Simulation summary

Calculations on a Fe_W center in vacancy-ordered double perovskite Cs2WCl6 (Fm-3m) (1 in every 4 substituted) with PBEsol (remark: doubtful) yield an electronic DOS in a window of about ±0.4 eV centered on the Fermi energy of 0.707 states/eV per atom, a spin polarization near the Fermi level of -15.19 %, a total spin moment per cell of 1.045 μ_B and a maximum spin magnetic moment on a single atom of 0.988 μ_B.

With PBEsol, we obtain for Sc2BC2 (I4/mmm) an electronic DOS in a window of about ±0.4 eV centered on the Fermi energy of 0.358 states/eV per atom.

With SCAN, we obtain for Ga substituting for Si (site 3 of 4) in HfTiSi4 (Amm2) (25% Ga) an electronic DOS in a window of about ±0.4 eV centered on the Fermi energy of 0.277 states/eV per atom.

With PBE, we obtain for InPtZn intermetallic (Imma) an electronic DOS in a window of about ±0.4 eV centered on the Fermi energy of 0.332 states/eV per atom.

Calculations on a Si_Ga center (site 1 of 3) in Ga3AlN3P (P3m1) (doped with 16.7% silicon) with PBE yield an electronic DOS in a window of about ±0.4 eV centered on the Fermi energy of 0.125 states/eV per atom.

Calculations on barium palladium phosphide (BaPd2P2) (Fmmm) with rev-vdW-DF2 yield an electronic DOS in a window of about ±0.4 eV centered on the Fermi energy of 0.389 states/eV per atom.

With PBE, we obtain for a Nb_Ta center (next to 4 Cd, 4 Sc and 4 Ta) in Sc3Ta3Cd2 intermetallic (P-4m2) (1 in every 12 substituted) an electronic DOS in a window of about ±0.4 eV centered on the Fermi energy of 0.923 states/eV per atom.

With PBEsol, we obtain for A15 Mo3Os (Pm-3n) an electronic DOS in a window of about ±0.4 eV centered on the Fermi energy of 0.959 states/eV per atom.

With PBE, we obtain for an Al_Ga center in Nb2GaC MAX phase (P63/mmc) (doped with 12.5% aluminum) an electronic DOS in a window of about ±0.4 eV centered on the Fermi energy of 0.403 states/eV per atom.

Calculations on niobium tungsten molybdenum sulfide (NbW2MoS8) (Pmm2) with rev-vdW-DF2 yield an electronic DOS in a window of about ±0.4 eV centered on the Fermi energy of 0.229 states/eV per atom.

With LDA, we obtain for WSiGe (Cmmm) an electronic DOS in a window of about ±0.4 eV centered on the Fermi energy of 0.198 states/eV per atom.

With LDA, we obtain for Pb substituting for Al (site 5 of 8) in Al8N5P3 (P3m1) (12.5% Pb) (remark: doubtful) an electronic DOS in a window of about ±0.4 eV centered on the Fermi energy of 0.165 states/eV per atom.

With r²SCAN, we obtain for a Nb_Ta center in TiTaCN (R3m) (1 in every 7 substituted) an electronic DOS in a window of about ±0.4 eV centered on the Fermi energy of 0.317 states/eV per atom.

With PBE, we obtain for rock-salt ZrN (Fm-3m) an electronic DOS in a window of about ±0.4 eV centered on the Fermi energy of 0.331 states/eV per atom.

Calculations on a P_Ge center in Si2CGe (R3m) (1 in every 7 substituted) with PBE yield an electronic DOS in a window of about ±0.4 eV centered on the Fermi energy of 0.217 states/eV per atom.

With PBEsol, we obtain for a Ta_Nb center (site 2 of 2) in NbSiC2 (P63mc) (doped with 25% tantalum) an electronic DOS in a window of about ±0.4 eV centered on the Fermi energy of 0.390 states/eV per atom.